HSE06 ΔSCF on r2SCAN geometries gives an In atom (with a share of the trapped electrons; neighbours O at 2.16, 2.17, 2.21, 2.22 and 2.28 Å; nearest metal In at 2.92 Å; 4.47 Å from the defect) at interstitial H (charge -1; as a hydroxyl; nearest metals Ga at 2.3 Å, Ga at 2.5 Å, In at 2.6 Å, In at 3.1 Å and In at 3.2 Å) in amorphous In-Ga-Zn oxide (In:Ga:Zn = 3:2:1) (remark: not checked against measurements; a learned potential made the glass; metals trap two of the electrons, and in HSE06 such forms are almost never as stable as charge +1; includes a lasting rearrangement of the glass; without the cell's charged background, about 0.2 eV higher per unit of positive charge) a core-level In 3d binding-energy shift (relative to its element's mean in the defect-free film) of -0.40 eV.